[PBEsol+SOC] monoclinic Ag1 Al3 Cu1 Ir1 (P2/m, no. 10): computed band gap = 0.0 eV
[optB86b-vdW] tetragonal Hf1 S1 (I41md, no. 109): lowest optical phonon at the zone centre (negative if imaginary) = 124.7 cm⁻¹
[PBEsol] tetragonal Br1 Gd1 O1 (P4/nmm, no. 129): largest spin moment on one atom = 6.712 μB
[HSE06] rhombohedral As3 O6 Tl1 Zn1 (R3, no. 146): computed band gap = 3.9 eV
[LDA] trigonal Ti1 Y1 Zr1 (P3m1, no. 156): computed band gap = 0.0 eV
[PBEsol] orthorhombic ordered Ge0.5Si0.5O2 (Cmmm, no. 65), (010) in-plane biaxial strain of +0.8%: computed smallest direct gap = 2.863 eV
[PBEsol] monoclinic ordered BaAgI0.5Br2.5 (Cm, no. 8): hole mass (harmonic mean over directions) = 0.863 m_e, shear modulus (Hill average) = 8.27 GPa, Young's modulus (Hill average) = 22.19 GPa, highest zone-centre vibration of the computed cell = 157.9 cm⁻¹, energy of mixing from BaAgI3 and BaAgBr3 in the C2/m structure = 5.610 meV/atom, Poisson's ratio (Hill average) = 0.342
[SevenNet-0 (machine-learned potential)] cubic Al1 Si1 W6 (Pm-3, no. 200): shear modulus (Hill average) = 91.28 GPa, Young's modulus (Hill average) = 248.9 GPa, elastic constant C11 = 536.0 GPa, elastic constant C12 = 187.6 GPa, elastic constant C44 = 57.40 GPa, Poisson's ratio (Hill average) = 0.363
[HISS] monoclinic Ge2 Pb3 Si4 Sn3 (Cm, no. 8): volume = 28 Å³/atom
[PBEsol+D3(BJ)] tetragonal Ag2 Ge1 Mg1 S4 (I-4, no. 82), lattice fixed to that of MgAg2SnS4: computed band gap = 1.0 eV
[PBEsol] hexagonal Ga1 K1 Si1 (P63/mmc, no. 194): elastic constant C33 = 46.00 GPa, elastic constant C44 = 13.68 GPa, Poisson's ratio (Hill average) = 0.204, longitudinal speed of sound in a polycrystal = 4.981 km/s, transverse speed of sound in a polycrystal = 3.036 km/s, elastic Debye temperature = 335.0 K
[WC] BaYAg2 (P4/mmm): density of states within about 0.4 eV of the Fermi level = 0.822 states/eV per atom
[HSE06] tetragonal O1 Pb2 Se1 (I-42d, no. 122): computed smallest direct gap = 0.705 eV, hole mass (harmonic mean over directions) = 0.590 m_e
[PET-OMat-S+D3(BJ) (machine-learned potential)] cubic Cl6 Cs2 Li1 Sb1 (Fm-3m, no. 225): volume = 29 Å³/atom
[r²SCAN] tetragonal Pd1 Pt1 Rh1 Ta1 (I-4m2, no. 119): lattice constant a = 3.949 Å, lattice constant c = 7.746 Å, density = 16.09 g/cm³, mean distance to the nearest neighbour = 2.766 Å
[r²SCAN] Hf2CAs (P63/mmc): density of states within about 0.2 eV of the Fermi level = 0.425 states/eV per atom